Computed values

Formula & System & Method & Average C–N bond length over 3 bonds to the defect C [Å] & Total magnetic moment (spin contribution) [μB] \\
\hline
zinc-blende boron nitride & C_B–V_B center, Cs geometry, charge q = +1 & DFT (r2SCAN) & 1.492 & 3 \\